First-principles data

Formula  Symmetry  System  Theory  Remark  Result
W2TiSi2C5  R3m  +1% uniaxial strain along [0001]  PET-MAD-S 1.6 (machine-learned potential)  without LO-TO splitting  maximum zone-center phonon frequency (no LO-TO splitting) 755 cm-1
trigonal BeMgSe₄Zn₂  P3m1, trigonal  -  r²SCAN+D3(BJ)-ATM  -  volume 21.9 A^3/atom
CaLa2SnC  P4/mmm  -  DFT-r2SCAN  -  volume 27.4 A^3/atom
tetragonal IO₂SbSn  I4mm, tetragonal  -  DFT-PBEsol  -  lowest q = 0 optical phonon frequency ν_opt (minus sign if imaginary) 59.18 cm-1; average high-frequency dielectric constant 9.229; n∞ (orientational average) 3.038